Computed values

formula & system & theory & remark & log10 of the net rate per site in s⁻¹, ignoring competing reactions (150 °C) & log10 of the net rate per site in s⁻¹, ignoring competing reactions (250 °C) & log10 of the net rate per site in s⁻¹, ignoring competing reactions (350 °C) & log10 of the net rate per site in s⁻¹, ignoring competing reactions (450 °C) \\
\hline
amorphous SiO2 with 4.1 OH per nm², carrying the product of O-H* + Ru(C6H6)(chd) → O-Ru(C6H6)(chd·H)* & reaction Ru(C6H6)(chd·H)* + H2 → RuH(C6H6)* + chd·H2, supercell area 1.45 nm², p_gas = 10 Pa & transition-state theory on ωB97M-V//r2SCAN+rVV10 & not checked against measurements; a lower path may exist; one patch of a glass that a learned potential made; the precursor's own reaction is doubtful; the reference surface relaxed to a lower form; the slab has a lower form & -9.7 & -6.9 & -5.0 & -3.7 \\